{"formula": "gaseous InH2Cl⁻", "case": "doublet, anion of: chlorodihydridoindium", "xc": "ωB97X-D3(BJ)", "Hirshfeld partial charge on indium [e]": -0.07, "Hirshfeld charge per H atom [e]": -0.22, "Hirshfeld partial charge on chlorine [e]": -0.49, "spin population (Hirshfeld) of the indium atom": 0.78, "Hirshfeld spin density on each hydrogen atom": 0.08, "spin population (Hirshfeld) of the chlorine atom": 0.06}